According to DFT (r2SCAN), TiNiSi4 (F222) has an E_form of -0.12 eV per atom. At the DFT-PBEsol level, HfZr6In (Amm2) (remark: doubtful: it relaxed to a cell whose proportions differ from the given one's by over 8%) shows an E_form of -0.11 eV per atom. At the AM05 level, LiMgPdSn-type TiFeCoAl shows an E_form of -0.60 eV per atom. At the AM05 level, FeCoPt (P63/mmc, #194) (remark: doubtful: it includes the strain energy of another functional's geometry) shows an E_form of -0.07 eV per atom. At the DFT (r2SCAN) level, TiPt5P (P4/mmm, #123) shows an E_form of -0.73 eV per atom. According to WC, TaRe2Ga (P4/mmm, #123) has an E_form of -0.03 eV per atom. According to MACE-MPA-0 (machine-learned potential), NbMoCu3Al3 (Pmm2) has an E_form of -0.02 eV per atom. According to DFT-PBEsol, Pb2CdS3 (I4/mmm, #139) has an E_form of -0.52 eV per atom. According to hybrid DFT (HSE06), TiNbO4 (C2/m, #12) (remark: doubtful: it includes the strain energy of another functional's geometry) has an E_form of -2.93 eV per atom. At the DFT-PBEsol level, Cu2HfSe3 (C2/m) shows an E_form of -0.73 eV per atom. At the WC level, HfAgZn2 (Fm-3m, #225) shows an E_form of -0.11 eV per atom. At the DFT-PBEsol level, weberite-type La3TaO7 shows an E_form of -3.47 eV per atom. At the DFT (r2SCAN) level, HfIrSi (Pnma, #62) shows an E_form of -1.16 eV per atom. According to DFT-PBEsol, Ca2Ir4CdSi3 (P-4m2, #115) has an E_form of -0.68 eV per atom. According to PET-MAD-S 1.6 (machine-learned potential), V2N (P42/mnm) has an E_form of -1.07 eV per atom. As measured, V2N (P-31m) has a formation enthalpy of -264.5 kJ/mol (298 K). According to DFT (r2SCAN), TaCoNiAl5 (Pmm2) has an E_form of -0.33 eV per atom.